First-principles data

We ran SevenNet-l3i5 (machine-learned potential) on Ba2NaAuO4 [P4/mmm] and found that its min. optical phonon freq. at Γ (imag. as negative) is 58.29 cm-1.

When Sr2CaSe3 [No. 164] is calculated with WC, the formation energy from the elements is -2.20 eV/atom.

We ran HSE06 hybrid DFT on Ag2TeI4 [I4/m] (remark: without LO-TO splitting) and found that its highest phonon wavenumber at q = 0 (without LO–TO splitting) is 131 cm-1.

When ordered LiMg0.5Zn0.5N [No. 160] is calculated with r2SCAN+D3(BJ), the computed lowest direct bandgap is 1.898 eV.

We ran MS1 on MgBeGe2P4 [No. 82] (remark: doubtful) and found that its electron band mass is 0.28 m_0.

When SrHfV2O8 [No. 164] is calculated with r2SCAN+D3(BJ), the average volume per atom is 15.4 Å^3/atom.

When Au2MgSiO4 [No. 12] is calculated with GGA-PBEsol (remark: doubtful: the gap is so narrow that the bands may be inverted), the hole conductivity effective mass (directional harmonic mean) is 0.431 m_0.

When Mg3GeSe4 [I-42m] is calculated with GGA-PBEsol (remark: without LO-TO splitting), the highest phonon wavenumber at q = 0 (without LO–TO splitting) is 280 cm-1.

When ordered Rb0.5Li0.5Cl [No. 129] is calculated with HSE06 hybrid DFT, the formation energy from the elements is -2.01 eV/atom.

We ran TPSSh on ordered CdSe0.5Te0.5 [No. 156] and found that its computed lowest direct bandgap is 0.974 eV.

When MnPd2Pb [No. 225] is calculated with r2SCAN meta-GGA, the average volume per atom is 17.3 Å^3/atom.

We ran PBEsol+D3 on K6S2Se [No. 139] and found that its computed E_gap is 2.24 eV.